## Rh(c-CH$_{2}$CH$_{2}$CHCHCH$_{2}$CHCHCH)* → Rh* + c-CH$_{2}$CH$_{2}$CHCHCH$_{2}$CHCHCH* on Rh(211)
optB88-vdW//rev-vdW-DF2 results
remark: the same calculation in rev-vdW-DF2 missed its lab check; the barrier may be too low, as DFT didn't follow the whole path; DFT didn't follow the whole path
forward activation barrier from the adsorbed reactant: 0.77 eV

## reaction Ti(N(CH3)2)3(NH2)(Cp)* → Ti(HN(CH3)2)(N(CH3)2)2Cp(NH)* on N/Ti-terminated TiN(100)
RPBE//rev-vdW-DF2 results
remark: further bonds break past the saddle
forward activation barrier from the adsorbed reactant: 0.20 eV

## fragmentation of surface-bound Al(CH$_{3}$CH(CH$_{2}$)CH$_{3}$)3I into Al(CH$_{3}$CH(CH$_{2}$)CH$_{3}$)2I and CH$_{3}$CH(CH$_{2}$)CH$_{3}$ adsorbates on the aluminum-terminated (110) face of Al$_{3}$Ta
optB88-vdW//rev-vdW-DF2 results
remark: the same calculation in rev-vdW-DF2 missed its lab check; only an estimate, as no saddle converged
forward activation barrier from the adsorbed reactant: 0.51 eV

## reaction SiClOC(CH3)(CHC(CH3)(O))* → acac* + SiCl* on Ni/Si-terminated NiSi(010) (axes b < a < c), acac: acetylacetonate
rev-vdW-DF2 results
remark: this method missed its lab check
forward activation barrier from the adsorbed reactant: 0.41 eV